DFT results

alpha-Co (P63/mmc, no. 194); LDA (VWN); density of electronic states g(E) within roughly 0.2 eV on either side of the Fermi level: 0.867 states/eV per atom; mean Fermi velocity ⟨v_F⟩: 3.699 10⁵ m/s; spin polarisation near the Fermi level: -55.70 %; maximum local spin moment: 1.586 μB; vs experiment: ordered moment = 1.72 μB (for Co, 0 K, neutron diffraction)